Simulation summary

## m-HfO2, C–Ta defect pair (C_O–Ta_Hf), charge 0, spin 1/2, on the O site with 4 Hf at a mean 2.20 Å, about C1 symmetry, nucleus: Ta with 6 O at 1.96 to 2.26 Å and 1 C at 2.03 Å, part of the defect, 2.03 Å from the atom with the most spin
HSE results
remark: this charge is never the stable one
net spin on the atom (in its Voronoi cell): -0.009 electrons
net s spin on the atom (in its PAW sphere): -0.017 electrons
net d spin on the atom (in its PAW sphere): -0.012 electrons
net f spin on the atom (in its PAW sphere): 0.005 electrons

## 4H-SiC (P6_3mc), Ti–N defect pair (Ti_Si–N_i), 4H polytype, charge 0, spin 1/2, on the quasi-cubic site of Si, about Cs symmetry, nucleus: Si with 4 C at 1.85 to 1.90 Å, 4.14 Å from the atom with the most spin, mean of 2 alike
r²SCAN on HSE06 geometries results
net spin on the atom (in its Voronoi cell): 0.008 electrons

## alpha-quartz SiO2, Ga–Mg defect pair (Ga_Si–Mg_Si), charge 0, spin 1/2, about C1 symmetry, nucleus: Si with 4 O at 1.56 to 1.66 Å, 4.26 Å from the atom with the most spin
DD-PBE0 on HSE06 geometries results
net spin on the atom (in its Voronoi cell): 0.000 electrons

## zinc-blende Si0.5Ge0.5 (F-43m), Sn–vacancy defect pair (Sn_Ge–V_Si), an ordered alloy, charge +1, spin 1/2, about Cs symmetry, nucleus: Si with 3 Ge at 2.39 to 2.44 Å and 1 Sn at 2.68 Å, 5.86 Å from the atom with the most spin
DD-PBE0 on HSE06 geometries results
remark: sensitive to the k-mesh
net spin on the atom (in its Voronoi cell): 0.063 electrons